Q: What does HSE06 give for an interstitial N atom in monoclinic zirconium(IV) oxide (P2_1/c, No. 14) (charge -2, spin 1/2, about C1 symmetry, nucleus: Zr with 7 O at 2.08 to 2.40 Å and 1 N at 2.12 Å, 2.12 Å from the atom with the most spin) (remark: this charge is never the stable one; the isotropic part is numerically unsure by about 3 MHz; the isotropic part lacks core polarization)?
A: The smallest-magnitude principal value of the ⁹¹Zr hyperfine tensor is 12.6 MHz, the zirconium-91 principal hyperfine coupling (intermediate in magnitude) is 13.0 MHz and the A(⁹¹Zr) principal value (largest in magnitude) is 13.6 MHz.